Simulation summary

amorphous ternary oxide containing gallium and zinc in a mole ratio of 1 to 1, Ga atom (bonded to 4 O; 2.07 Å from the defect) at an O vacancy holding one H (charge +1; as H on metal; the missing O was bonded to 2 Ga and 1 Zn; nearest metals Ga at 1.5 Å, Ga at 2.1 Å, Zn at 2.3 Å, Ga at 3.3 Å and Ga at 3.4 Å) | HSE06 on r2SCAN geometries (remark: such values missed their lab check; a learned potential made the glass) | ⁷¹Ga C_Q: 20.9 MHz
amorphous Ga₂O₃, Ga atom (bonded to 5 O; 3.07 Å from the defect) at interstitial H (charge +1; as a hydroxyl; nearest metals Ga at 2.5 Å, Ga at 2.5 Å, Ga at 2.7 Å, Ga at 2.9 Å and Ga at 3.1 Å) | DFT (r2SCAN) (remark: such values missed their lab check; a learned potential made the glass) | ⁷¹Ga C_Q: 20.7 MHz | quadrupolar asymmetry parameter η_Q: 0.83
amorphous In-Ga-Zn-O (In:Ga:Zn = 1:4:1), Ga atom (bonded to 4 O; 4.00 Å from the defect) at an O vacancy (charge +2; the missing O was bonded to 3 Ga; nearest metals Ga at 1.7 Å, Ga at 2.3 Å, Ga at 2.3 Å, Ga at 3.4 Å and Ga at 3.6 Å) | LAK on r2SCAN geometries (remark: such values missed their lab check; a learned potential made the glass) | ⁷¹Ga C_Q: 12.7 MHz
amorphous ternary oxide containing indium and gallium in a mole ratio of 1 to 5, Ga atom (bonded to 5 O; 3.25 Å from the defect) at interstitial H (charge -1; as H on metal; nearest metals Ga at 1.6 Å, In at 2.3 Å, Ga at 3.0 Å, In at 3.1 Å and Ga at 3.2 Å) | LAK on r2SCAN geometries (remark: such values missed their lab check; a learned potential made the glass; usually not the lowest form at this charge; the sign means little, as η is near 1) | ⁷¹Ga C_Q: -7.9 MHz